Relaxed structures from a DFT study of these cases:
- solid Zr(C6H6NO)2(OtBu)2 (C6H6NO has SMILES [O-]Cc1ccccn1); molecular crystal, hypothetical packing copied from the Ti analogue
- gaseous Zr(C6H6NO)2(OtBu)2 (C6H6NO has SMILES [O-]Cc1ccccn1); hypothetical packing copied from the Ti analogue

They can include metastable forms, forms that only their symmetry keeps from distorting, and reference structures, such as a clean host or a free molecule. Many lattices were held, and may come from another functional.

The crystal (ZrC20H30N2O4), relaxed in rev-vdW-DF2 with the lattice free:
{"group": "P2_1/c", "cell": {"a": 15.243, "b": 18.011, "c": 16.581, "beta": 102.1}, "sites": [["C", "4e", 0.0001, 0.7328, 0.7384], ["C", "4e", 0.0002, 0.2281, 0.9061], ["C", "4e", 0.0069, 0.6422, 0.929], ["C", "4e", 0.0183, 0.5049, 0.8935], ["C", "4e", 0.02, 0.5571, 0.1503], ["C", "4e", 0.0282, 0.0722, 0.6166], ["C", "4e", 0.0457, 0.7418, 0.6749], ["C", "4e", 0.086, 0.0902, 0.1594], ["C", "4e", 0.0889, 0.204, 0.9201], ["C", "4e", 0.1037, 0.5502, 0.2039], ["C", "4e", 0.1295, 0.1943, 0.8526], ["C", "4e", 0.1449, 0.019, 0.7115], ["C", "4e", 0.1531, 0.6939, 0.4298], ["C", "4e", 0.182, 0.1161, 0.1962], ["C", "4e", 0.1843, 0.557, 0.441], ["C", "4e", 0.2013, 0.1118, 0.2906], ["C", "4e", 0.2153, 0.6338, 0.4759], ["C", "4e", 0.2167, 0.6371, 0.5685], ["C", "4e", 0.2242, 0.166, 0.86], ["C", "4e", 0.2255, 0.0646, 0.5076], ["C", "4e", 0.2386, 0.6177, 0.8444], ["C", "4e", 0.2497, 0.0688, 0.1626], ["C", "4e", 0.2989, 0.6559, 0.2017], ["C", "4e", 0.3004, 0.1107, 0.5606], ["C", "4e", 0.3404, 0.6299, 0.8607], ["C", "4e", 0.352, 0.1537, 0.5058], ["C", "4e", 0.3639, 0.0606, 0.621], ["C", "4e", 0.3746, 0.6198, 0.7808], ["C", "4e", 0.3888, 0.5757, 0.9267], ["C", "4e", 0.3897, 0.6867, 0.1963], ["C", "4e", 0.3977, 0.5073, 0.3421], ["C", "4e", 0.4159, 0.6989, 0.1215], ["C", "4e", 0.4281, 0.508, 0.5761], ["C", "4e", 0.4291, 0.1315, 0.0447], ["C", "4e", 0.437, 0.0625, 0.8448], ["C", "4e", 0.4404, 0.2391, 0.3013], ["C", "4e", 0.472, 0.0605, 0.0823], ["C", "4e", 0.4722, 0.2278, 0.2296], ["C", "4e", 0.474, 0.5702, 0.6127], ["C", "4e", 0.498, 0.2253, 0.3773], ["H", "4e", 0.015, 0.1104, 0.3569], ["H", "4e", 0.0219, 0.6299, 0.9964], ["H", "4e", 0.0313, 0.7443, 0.8027], ["H", "4e", 0.0317, 0.7364, 0.5415], ["H", "4e", 0.037, 0.1249, 0.1824], ["H", "4e", 0.0723, 0.095, 0.0915], ["H", "4e", 0.073, 0.6553, 0.9137], ["H", "4e", 0.0759, 0.0319, 0.1757], ["H", "4e", 0.0828, 0.6859, 0.4349], ["H", "4e", 0.0836, 0.5017, 0.9356], ["H", "4e", 0.1146, 0.5456, 0.4465], ["H", "4e", 0.1157, 0.74, 0.1888], ["H", "4e", 0.1266, 0.1936, 0.9829], ["H", "4e", 0.1373, 0.5971, 0.2394], ["H", "4e", 0.1501, 0.6247, 0.5813], ["H", "4e", 0.155, 0.1482, 0.3151], ["H", "4e", 0.1566, 0.6928, 0.364], ["H", "4e", 0.1761, 0.7489, 0.4547], ["H", "4e", 0.1765, 0.1021, 0.4695], ["H", "4e", 0.1877, 0.5543, 0.3755], ["H", "4e", 0.1908, 0.0316, 0.5475], ["H", "4e", 0.1933, 0.0548, 0.3119], ["H", "4e", 0.2043, 0.6591, 0.7996], ["H", "4e", 0.2096, 0.0289, 0.7531], ["H", "4e", 0.2145, 0.6242, 0.9022], ["H", "4e", 0.2202, 0.5618, 0.8194], ["H", "4e", 0.2275, 0.5129, 0.4743], ["H", "4e", 0.2278, 0.1092, 0.8874], ["H", "4e", 0.2377, 0.6928, 0.5927], ["H", "4e", 0.2379, 0.0743, 0.095], ["H", "4e", 0.2435, 0.0096, 0.1777], ["H", "4e", 0.2462, 0.6884, 0.1594], ["H", "4e", 0.2521, 0.0264, 0.4666], ["H", "4e", 0.265, 0.5965, 0.6018], ["H", "4e", 0.2701, 0.2007, 0.9062], ["H", "4e", 0.2705, 0.1303, 0.3163], ["H", "4e", 0.2939, 0.5985, 0.1756], ["H", "4e", 0.3055, 0.19, 0.4634], ["H", "4e", 0.3187, 0.0871, 0.1893], ["H", "4e", 0.3261, 0.0303, 0.6604], ["H", "4e", 0.3281, 0.5173, 0.3111], ["H", "4e", 0.3396, 0.658, 0.7329], ["H", "4e", 0.3594, 0.5131, 0.5409], ["H", "4e", 0.3626, 0.5808, 0.9835], ["H", "4e", 0.3638, 0.5624, 0.7575], ["H", "4e", 0.3691, 0.6887, 0.0629], ["H", "4e", 0.3723, 0.2397, 0.7971], ["H", "4e", 0.3763, 0.1485, 0.0785], ["H", "4e", 0.3796, 0.5177, 0.9048], ["H", "4e", 0.384, 0.1156, 0.4685], ["H", "4e", 0.3933, 0.12, 0.9805], ["H", "4e", 0.3972, 0.1093, 0.8153], ["H", "4e", 0.3977, 0.0198, 0.5883], ["H", "4e", 0.4045, 0.1888, 0.5431], ["H", "4e", 0.4155, 0.0942, 0.6613], ["H", "4e", 0.431, 0.2403, 0.1688], ["H", "4e", 0.4408, 0.6244, 0.6065], ["H", "4e", 0.4469, 0.6317, 0.7918], ["H", "4e", 0.4611, 0.588, 0.9417], ["H", "4e", 0.4773, 0.237, 0.4354], ["N", "4e", 0.086, 0.2099, 0.775], ["N", "4e", 0.1085, 0.0789, 0.6684], ["N", "4e", 0.4418, 0.5675, 0.3779], ["N", "4e", 0.4443, 0.7022, 0.2693], ["O", "4e", 0.0531, 0.2009, 0.5901], ["O", "4e", 0.1916, 0.191, 0.173], ["O", "4e", 0.2499, 0.166, 0.7842], ["O", "4e", 0.2605, 0.1626, 0.6065], ["O", "4e", 0.285, 0.6565, 0.2822], ["O", "4e", 0.3038, 0.6474, 0.4641], ["O", "4e", 0.3586, 0.7036, 0.8898], ["O", "4e", 0.4932, 0.1872, 0.0469], ["Zr", "4e", 0.1756, 0.2004, 0.6714], ["Zr", "4e", 0.377, 0.688, 0.3874]]}

A free molecule (20 C, 30 H, 2 N, 4 O and 1 Zr atoms), relaxed in rev-vdW-DF2:
57
pbc="F F F"
H 2.762 2.913 -4.409
H -2.084 -3.733 -4.495
H 4.056 1.023 -3.363
H -3.454 -1.784 -3.677
H 0.458 3.417 -3.557
H 0.106 -4.223 -3.375
H 2.961 -0.291 -1.503
H -2.547 -0.403 -1.767
H -0.909 3.111 -1.156
H -1.604 1.953 -2.307
H 1.219 -3.814 -0.849
H 2.041 -2.734 -1.99
H -1.519 -0.139 3.932
H -3.309 -0.173 3.956
H -2.444 0.873 2.788
H -2.275 -3.403 2.227
H -3.221 -2.763 3.604
H -1.434 -2.654 3.611
H -3.62 -0.19 0.824
H -4.554 -1.253 1.923
H -3.577 -1.965 0.606
H 3.782 0.507 2.441
H 4.137 2.262 2.464
H 3.829 1.426 0.913
H 0.589 3.232 1.437
H 1.988 3.038 0.341
H 2.177 3.931 1.878
H 0.533 1.978 3.646
H 2.144 2.601 4.115
H 1.842 0.837 4.055
O -1.105 1.178 -0.445
O 1.375 -1.844 -0.237
O -1.227 -1.09 1.485
O 1.334 0.703 1.469
C 2.326 2.32 -3.602
C -1.731 -3.111 -3.67
C 3.049 1.27 -3.025
C -2.495 -2.029 -3.221
C 1.049 2.601 -3.133
C -0.516 -3.385 -3.053
C 2.457 0.541 -2.003
C -2.005 -1.263 -2.171
C 0.52 1.826 -2.096
C -0.091 -2.57 -1.998
N 1.218 0.815 -1.551
N -0.828 -1.529 -1.575
C -0.849 2.05 -1.49
C 1.208 -2.774 -1.248
C -2.423 -0.099 3.305
C -2.331 -2.598 2.976
C -3.616 -1.156 1.353
C 3.541 1.474 1.975
C 1.678 3.074 1.398
C 1.617 1.8 3.572
C -2.392 -1.236 2.275
C 2.039 1.755 2.098
Zr 0.124 -0.304 0.299

A free molecule (20 C, 30 H, 2 N, 4 O and 1 Zr atoms), relaxed in rev-vdW-DF2:
57
pbc="F F F"
H 2.342 3.584 -4.255
H -2.097 -3.545 -4.413
H 3.768 1.728 -3.323
H -3.573 -1.697 -3.547
H 0.025 3.898 -3.348
H 0.165 -3.868 -3.379
H 2.787 0.26 -1.514
H -2.697 -0.246 -1.672
H -1.278 3.387 -0.939
H -1.92 2.257 -2.146
H 1.33 -3.379 -0.895
H 2.039 -2.238 -2.054
H -1.888 -3.371 0.353
H -2.246 -4.215 1.887
H -0.595 -3.601 1.566
H -3.73 -0.713 2.245
H -4.164 -2.45 2.282
H -3.7 -1.67 0.741
H -0.653 -2.282 3.738
H -2.32 -2.83 4.092
H -1.943 -1.082 4.015
H 3.597 0.692 2.459
H 4.027 2.428 2.536
H 3.652 1.663 0.963
H 1.864 3.367 0.489
H 2.135 4.197 2.049
H 0.505 3.586 1.629
H 0.44 2.249 3.789
H 2.084 2.793 4.242
H 1.713 1.045 4.128
O -1.348 1.408 -0.34
O 1.365 -1.405 -0.275
O -1.226 -1.04 1.475
O 1.14 1.026 1.551
C 1.958 2.926 -3.472
C -1.758 -2.895 -3.604
C 2.754 1.896 -2.959
C -2.581 -1.869 -3.127
C 0.673 3.103 -2.973
C -0.503 -3.076 -3.034
C 2.225 1.083 -1.965
C -2.11 -1.065 -2.097
C 0.211 2.246 -1.968
C -0.099 -2.229 -1.996
N 0.981 1.257 -1.482
N -0.895 -1.244 -1.546
C -1.16 2.352 -1.334
C 1.234 -2.34 -1.287
C -1.669 -3.394 1.432
C -3.497 -1.702 1.823
C -1.72 -2.065 3.574
C 3.388 1.685 2.033
C 1.584 3.38 1.555
C 1.514 2.033 3.684
C -2.023 -2.043 2.071
C 1.902 2.024 2.2
Zr -0.01 -0.002 0.341
